Computed values

* GeHfO3 (space group Pm-3m): PBEsol computed lowest direct bandgap 1.827 eV
* HfPtSi2 (space group Pmmm), on the lattice of TiPtSi2: SCAN density of electronic states g(E) within roughly 0.2 eV on either side of the Fermi level 0.418 states/eV per atom, Fermi velocity averaged over the Fermi surface 6.213 10⁵ m/s